Computed values

Calculations on a free-standing HfO2 slab (parent phase: non-polar orthorhombic Pbcn, orientation: (010), cation layers: 6) (Miller indices referred to a 4.9 × 5.7 × 5.2 Å cell, clean surface) with r2SCAN+rVV10 (remark: the same calculation in HSE06 missed its lab check; the k-mesh can miss a band edge) yield an E_vac − E_VBM(bulk) averaged over both surfaces of 7.83 eV. With one-shot HSE06 on r2SCAN+rVV10 orbitals and geometries, we obtain for an m-ZrO2 (-111) slab in vacuum (P21/c, 5 cation layers) (pristine surface, (2×1) cell) (remark: this method missed its lab check; the k-mesh can miss a band edge) an E_vac − E_VBM(bulk) averaged over both surfaces of 7.89 eV. With one-shot HSE06 on r2SCAN+rVV10 orbitals and geometries, we obtain for a vacuum-separated Hf0.5Zr0.5O2 (100) slab containing 7 cation planes and constructed from the non-centrosymmetric orthorhombic structure (space group Pca2_1) (polar axis along c, alternating Hf and Zr planes, clean surfaces) (remark: this method missed its lab check; the k-mesh can miss a band edge) a bulk-based ionization potential (IP) of the positive polar face of 8.53 eV and an ionization energy from the bulk VBM at the negative polar surface of 8.77 eV.